Within DFT (LDA), the sodium molybdenum oxide Na3MoO4 (#121) (remark: doubtful: it includes the strain energy of another functional's geometry) is found to have an E_f of -2.06 eV/atom.
the Sc-Zr-Ir-Rh compound Sc3ZrIr2Rh2 (#99) was studied in PET-OMAD-S (machine-learned potential), where its E_f equals -0.96 eV/atom.